DFT results

Q: What does HSE06//r2SCAN+rVV10 give for the removal of one surface atom as GaF3(g) on rearranged form of amorphous InGaZnO4 with OH, after replacing 5.2 OH per nm² by F (1.16 nm² cell) (remark: not checked against measurements; an upper bound; one patch of a glass that a learned potential made)?
A: The removal energy (at the easiest site found, with any ligands taken from the surface) is 5.04 eV.

Q: What does HSE06//r2SCAN+rVV10 give for the removal of one surface atom as SiF3(g) on Si(100) 2×1 with both atoms of every dimer bearing one H, after 3.4 HF per nm² have adsorbed (1.18 nm² surface cell) (remark: not checked against measurements; a rebuilt layer, which a real surface needn't reach; an upper bound)?
A: The removal energy (at the easiest site found, with any ligands taken from the surface) is 2.97 eV.

Task: estimate the RPBE//r2SCAN+rVV10 result for the removal of one surface atom as AlH3(g) on Al(111) slab, initially bare, with H surface coverage of 10.9 atoms per square nanometre (0.83 nm² surface cell) (remark: not checked against measurements; a rebuilt layer, which a real surface needn't reach; an upper bound).
Answer: removal energy (at the easiest site found, with any ligands taken from the surface) 1.12 eV

Task: estimate the rev-vdW-DF2//r2SCAN+rVV10 result for the removal of one surface atom as CuCl2(g) on initially bare Cu(111), after adsorbing 4.6 Cl per nm² (0.66 nm² cell) (remark: not checked against measurements; an upper bound).
Answer: removal energy (at the easiest site found, with any ligands taken from the surface) 4.35 eV

Q: What does rev-vdW-DF2//r2SCAN+rVV10 give for the removal of one surface atom as MoF(g) on Mo(110)-(2×1)-O (0.5 ML, threefold hollow sites) after adsorption of 21.5 F atoms/nm² (1.12 nm² surface cell) (remark: not checked against measurements; a rebuilt layer, which a real surface needn't reach; an upper bound)?
A: The removal energy (at the easiest site found, with any ligands taken from the surface) is 5.83 eV.

Q: What does r2SCAN+rVV10 give for the removal of one surface atom as SiO(g) on Si₀.₅Ge₀.₅(100) with 6.5 O atoms per nm² adsorbed onto its 2×1 phase of doubly Cl-occupied dimers (one Cl on each atom) (1.23 nm² surface cell) (remark: not checked against measurements; a rebuilt layer, which a real surface needn't reach; an upper bound; one random arrangement of the alloy)?
A: The removal energy (at the easiest site found, with any ligands taken from the surface) is 4.00 eV.

Task: estimate the r2SCAN+rVV10 result for the removal of one surface atom as AlF3(g) on alpha-Al₂O₃ (0001) bearing 15.3 bridging OH per nm², with 15.3 OH per nm² replaced by F (1.37 nm² surface cell) (remark: not checked against measurements; an upper bound).
Answer: removal energy (at the easiest site found, with any ligands taken from the surface) 4.73 eV

Q: What does RPBE//r2SCAN+rVV10 give for the removal of one surface atom as HfF4(g) on initially bare monoclinic HfO₂ (-111) surface after exchanging 6.9 O nm⁻² for 2 F apiece (1.31 nm² surface cell) (remark: not checked against measurements; an upper bound)?
A: The removal energy (at the easiest site found, with any ligands taken from the surface) is 1.85 eV.

Task: estimate the RPBE//r2SCAN+rVV10 result for the removal of one surface atom as SiF(g) on 4H-SiC(0001), with one H on each top Si atom, after replacing 3.1 H per nm² by F (0.98 nm² surface cell) (remark: not checked against measurements; an upper bound; on the hexagonally stacked one of this polytype's two terraces).
Answer: removal energy (at the easiest site found, with any ligands taken from the surface) 8.50 eV

Q: What does RPBE//r2SCAN+rVV10 give for the removal of one surface atom as TiBr4(g) on Br adsorbed on clean TiN(100), coverage 11.2 nm⁻² (0.71 nm² surface cell) (remark: not checked against measurements; a rebuilt layer, which a real surface needn't reach; an upper bound)?
A: The removal energy (at the easiest site found, with any ligands taken from the surface) is -1.21 eV.

Q: What does rev-vdW-DF2//r2SCAN+rVV10 give for the removal of one surface atom as GeF2(g) on initially bare Ge(100), with buckled dimers (p(2×2)), after adsorbing 15.6 F per nm² (1.28 nm² cell) (remark: not checked against measurements; a rebuilt layer, which a real surface needn't reach; an upper bound)?
A: The removal energy (at the easiest site found, with any ligands taken from the surface) is 0.82 eV.

Task: estimate the r2SCAN+rVV10 result for the removal of one surface atom as YF3(g) on HF-adsorbed bixbyite Y₂O₃(111) (4.6 HF/nm², initially bare) (1.94 nm² surface cell) (remark: not checked against measurements; a rebuilt layer, which a real surface needn't reach; an upper bound).
Answer: removal energy (at the easiest site found, with any ligands taken from the surface) 7.40 eV